First-principles data

We ran PET-OMat-S (machine-learned potential) on W3Pd3SiGe2 (P-6) (remark: doubtful: the cell and its end members may not have kept one structure) and found that its enthalpy of mixing ΔH_mix from the P-62m end members WPdGe and WPdSi is -8.346 meV atom⁻¹.